Computed values

crystal; case; theory; remark; vertical emission energy for radiative electron capture at charge state +2 [eV]; E_abs for electron photoemission to the conduction band from q = +1 (vertical) [eV]
m-HfO2; phosphorus-for-oxygen substitution, O site in a shell of 3 Hf, mean radius 2.08 Å, charge states +2 and +1 with net moments of 1 μB and 0 μB respectively, the +1 state being metastable; r²SCAN; "it has rearranged away from the named sites; one charge is never the lowest (negative U); such energies were too low in their lab check"; 1.72; 3.56